DFT results

- Cu5ZrSc4 (P4/mmm, tetragonal): PBEsol volume 16.6 Å3/atom
- Cu6Au5Ni (Cmmm, orthorhombic): r2SCAN volume 13.9 Å3/atom
- GaAl4P4As (Cm), (010) surface, 5.8 Å film: HSE06 surface energy per unit area 0.98 J/m^2
- Cd3Mg2S4Te (I-4m2, tetragonal): r2SCAN cell length a 4.223 Å, lattice constant c 29.12 Å
- AcSrO2I (I4mm, tetragonal): SevenNet-l3i5 (machine-learned potential) C44 2.65 GPa, Poisson's ratio (Voigt–Reuss–Hill average) 0.357
- Al3Cu2NiHfSc2 (010) surface (Amm2, orthorhombic), t_film = 12.0 Å: r2SCAN work function Φ 3.58 eV
- BaMg3 (Fm-3m), (110) surface, 5.5 Å film: TM (remark: doubtful) DOS within ~0.2 eV of EF 0.962 states/eV per atom
- A15-type V3Ge, Re_{Ge} center, 1 out of 8: r2SCAN cell length a 4.738 Å, mean dopant–neighbour distance over the 12 closest atoms 2.653 Å, ΔV/V (per-atom volumes) 0.162 %
- LiInF3 (P-1), (010) surface, 9.5 Å film: PBEsol nearest-neighbor distance averaged over all atoms 1.945 Å, film thickness measured between the outermost atomic centers 9.391 Å, smallest interatomic separation 1.828 Å
- Ti3MoCo2Si2Ge (Pm): PBEsol volume 13.5 Å3/atom
- strontium aluminum niobate (Sr2AlNbO6) (Fm-3m, cubic), Ru_{Al} center, 1 out of 4: LDA (remark: doubtful: it includes the strain energy of another functional's geometry) ΔE_sub 6.34 eV
- CoRhMnTi (F-43m, cubic): BEEF-vdW (remark: doubtful: it includes the strain energy of another functional's geometry) heat of formation -0.40 eV atom⁻¹